{"formula": "the reaction RhO(CH2CHCH2)* → Rh(CH2CHCH2)* + O* on Rh(100)", "xc": "rev-vdW-DF2", "Rh–O distance in the transition state, breaking bond [angstrom]": 2.47, "abs(ν_imag) at the TS, rigid slab [cm-1]": 112, "transition-state net Bader charge of the adsorbate [e]": -0.76, "zero-point energy contribution to the forward activation barrier [eV]": 0.00}